Computed values

Zr3NbAl2C2 (P-3m1)
functional: r²SCAN
electronic DOS in a window of about ±0.4 eV centered on the Fermi energy: 0.366 states/eV per atom

RuZrSi4C6 (Pmm2, #25)
functional: HSE06
electronic DOS in a window of about ±0.4 eV centered on the Fermi energy: 0.153 states/eV per atom

Pd7V5 (C2/m, #12)
functional: PBEsol
electronic DOS in a window of about ±0.4 eV centered on the Fermi energy: 0.990 states/eV per atom

C18H12CuS12 (P-1, #2)
functional: r2SCAN+SOC
electronic DOS in a window of about ±0.4 eV centered on the Fermi energy: 0.135 states/eV per atom

Mo3AsP2 (R32, #155), R32 order with 67% unlike pairs
functional: PBEsol
electronic DOS in a window of about ±0.4 eV centered on the Fermi energy: 0.424 states/eV per atom

RuTiSi (Pnma, #62), +1% uniaxial strain along [010]
functional: PBEsol
remark: doubtful: the average over energy may be far from the value at the Fermi level itself, and can even change the other way
electronic DOS in a window of about ±0.4 eV centered on the Fermi energy: 0.578 states/eV per atom

BiO2 (P42/mnm, #136), started as Imma
functional: PBEsol
electronic DOS in a window of about ±0.4 eV centered on the Fermi energy: 0.359 states/eV per atom
relative energy (rutile phase = 0): -1.35 meV per atom

PdNbSi (Pnma, #62)
functional: r²SCAN
electronic DOS in a window of about ±0.4 eV centered on the Fermi energy: 0.528 states/eV per atom

BiLa4Mg4P3O2 (Amm2, #38)
functional: optPBE-vdW
electronic DOS in a window of about ±0.4 eV centered on the Fermi energy: 0.491 states/eV per atom

PtSbS (P213, #198), at 4 GPa
functional: PBEsol
electronic DOS in a window of about ±0.4 eV centered on the Fermi energy: 0.414 states/eV per atom

MoWNbTa (Imm2, #44)
functional: r²SCAN
electronic DOS in a window of about ±0.4 eV centered on the Fermi energy: 0.726 states/eV per atom
energy difference ΔE with respect to the P4mm ordered configuration: 0.878 meV per atom

SnGaMg5Ca (C2/c, #15)
functional: HSE06
electronic DOS in a window of about ±0.4 eV centered on the Fermi energy: 0.298 states/eV per atom